Simulation summary

compound & space group & theory & SnGe$_{3}$Se$_{2}$S$_{2}$–SnPb$_{3}$Se$_{2}$S$_{2}$ mixing energy (Pm endmembers as reference) [meV per atom] \\
\hline
ordered Sn$_{0.5}$Ge$_{0.5}$PbSeS & Pm & DFT (PBEsol) & -3.461 \\